First-principles data

La2ZnO4 [#2], substitutional As impurity at the O site (site 4 of 4), 1 out of 16 | r2SCAN | substitution energy E_sub 4.24 eV
Se (elemental selenium) [#221], substitutional P, 1 out of 32 | LDA (remark: doubtful) | substitution energy E_sub 0.35 eV
GeSe2 (germanium(IV) selenide) [#122], substitutional Sn impurity at the Ge site, 1 out of 10 | PET-OMat-S (machine-learned potential) | substitution energy E_sub -0.16 eV
Ti2Ta2Ru3Cu [#160], substitutional Ni impurity at the Cu site, 1 out of 4 | PBEsol | substitution energy E_sub -0.58 eV
Sr2SnO4 (distrontium stannate) [#138], substitutional Pd impurity at the Sn site, 1 out of 4 | r2SCAN | substitution energy E_sub 4.19 eV
TiMo3 [Fm-3m], Sc substituting for Ti, 1 in 8 | r2SCAN | substitution energy E_sub 1.12 eV
Ag2ZnSiTe4 [#121], substitutional Sb impurity at the Si site, 1 out of 5 | MACE-MPA-0 (machine-learned potential) | substitution energy E_sub 0.39 eV
ordered Mg0.5Zn1.5Ga [#71], substitutional In impurity at the Mg site, 1 out of 6 | PET-OMat-S (machine-learned potential) | substitution energy E_sub 0.76 eV
CrCuAl2 [#123], substitutional Mn impurity at the Cr site, 1 out of 8 | SevenNet-l3i5 (machine-learned potential) (remark: doubtful: it relaxed to a cell whose proportions differ from the given one's by over 8%) | substitution energy E_sub -0.50 eV
Au2SnBi [#187], substitutional Si impurity at the Bi site, 1 out of 8 | PET-OMat-S (machine-learned potential) | substitution energy E_sub 0.22 eV
Mo4S2SeTe5 [P3m1], P substituting for S (site 2 of 2), 1 in 6 | vdW-DF-C09 (remark: doubtful: it includes the strain energy of another functional's geometry) | substitution energy E_sub 1.37 eV
Y4Au3Zn [#123], substitutional Mg impurity at the Zn site, 1 out of 4 | HSE06 | substitution energy E_sub 0.65 eV
ordered In1.5Al0.5Se3 [#8], substitutional Bi impurity at the Se site (site 2 of 6), 1 out of 18 | r2SCAN+rVV10 (remark: doubtful) | substitution energy E_sub 1.85 eV
SrAg3Al2 [#191], substitutional In impurity at the Ag site, 1 out of 18 | HSE06 | substitution energy E_sub 0.00 eV
Ti2TaB6 [#191], substitutional Ga impurity at the B site, 1 out of 18 | PBEsol | substitution energy E_sub 3.85 eV
monoclinic disilver carbonate, substitutional Ge impurity at the C site, 1 out of 6 | r2SCAN | substitution energy E_sub 0.13 eV